DFT results

Formula & Symmetry & Case & Theory & Remark & Result \\
\hline
PtAlO2 & R-3m & - & BEEF-vdW & - & elastic stiffness constant C13 78.50 GPa; elastic stiffness constant C33 631.5 GPa; elastic stiffness constant C44 66.67 GPa; Hill-averaged Poisson ratio 0.276; polycrystalline longitudinal elastic wave velocity vl 5.966 km/s; S-wave velocity of the polycrystalline material 3.320 km/s \\
Rb5KSOTe & P4mm, tetragonal & - & DFT (PBEsol) & - & cell volume per atom 43.7 A^3/atom \\
Ca2FeCo3Si2P2 & C2 & +2.4% biaxial strain in the (001) plane & PET-MAD-S 1.6 (machine-learned potential) & - & strain energy per atom 11.89 meV atom⁻¹; average in-plane normal stress (+ tensile, − compressive) 5.234 GPa \\
Mg2ScPd3 & P4/mmm & +1.5% uniaxial strain along [110] & sX-LDA & - & near-Fermi-level density of states (DOS, window half-width ≈ 0.2 eV) 0.383 states/eV per atom \\
ZnAl4As4S & R3m, rhombohedral & (0001) in-plane biaxial strain of +1.6% & AM05 & - & cell volume per atom 22.9 A^3/atom \\
intermetallic HfMo5 & P4/mmm, tetragonal & - & r2SCAN meta-GGA & - & computed electronic band gap 0.00 eV \\
intermetallic Ba2Sr2Cu & P4/mmm, tetragonal & - & DFT-LDA & - & cell volume per atom 44.4 A^3/atom \\
Ge6SiC & R3m, rhombohedral & - & MACE-MPA-0 (machine-learned potential) & without LO-TO splitting & ω_max(Γ) 537 1/cm \\